| crystal | space group | system | theory | mean density of states in a window of roughly ±0.4 eV centred on EF [states/eV per atom] |
|---|---|---|---|---|
| Ti2Pd3Si2 | R3m | W substituting for Ti (11-fold site), 1 in 8 | GGA-PBE | 0.547 |